Simulation summary

NbTi4Ge3 in I4/mcm by PET-MAD-S 1.6 (machine-learned potential) => energy of formation -0.7 eV per atom
CdLi2SiTe2Se2 in C2 by DFT-LDA => energy of formation -0.6 eV per atom
FrSnBr3 in Pm-3m by rev-vdW-DF2 (remark: doubtful: it includes the strain energy of another functional's geometry) => energy of formation -1.4 eV per atom
Ir2RuW3 in P4/mmm by r2SCAN+SOC (remark: doubtful: it includes the strain energy of another functional's geometry) => energy of formation -0.2 eV per atom
W5Ta3 in P4/mmm by PET-MAD-S 1.6 (machine-learned potential) => energy of formation -0.1 eV per atom
Pt2Nb3TiTa2 in C2 by DFT-LDA (remark: doubtful: it includes the strain energy of another functional's geometry) => energy of formation -0.5 eV per atom
HfZrSe10 in Amm2 by r2SCAN+D3(BJ) => energy of formation -0.8 eV per atom
Ga2CuLaMg in I-4m2 by SG4 (remark: doubtful: it includes the strain energy of another functional's geometry) => energy of formation -0.4 eV per atom
ordered LaCuAl2.5Ga0.5 in Amm2 by DFT (PBEsol) => energy of formation -0.5 eV per atom
MnCa2O4 in Pbam by DFT (PBEsol) => energy of formation -2.5 eV per atom
Hf2Te3SCl4 in Cm by MACE-MPA-0 (machine-learned potential) (remark: doubtful: it includes the strain energy of another functional's geometry) => energy of formation -1.2 eV per atom
Pt3SnS2Se6 in Pm by r2SCAN+D3(BJ)+SOC (remark: doubtful: it includes the strain energy of another functional's geometry) => energy of formation -0.5 eV per atom
Sn4Pd7NiHf4 in P-43m by DFT (PBEsol) => energy of formation -0.7 eV per atom
Pt2Co5Al7 in P2/m by hybrid DFT (HSE06) (remark: doubtful: it includes the strain energy of another functional's geometry) => energy of formation -0.7 eV per atom
HfCu2Se3 in P21/m, 2D form, 1 monolayer by r2SCAN+D3(BJ) => energy of formation -0.7 eV per atom
V2CuF12 in P-1, 2D form, 1 monolayer by r2SCAN+D3(BJ) => energy of formation -2.7 eV per atom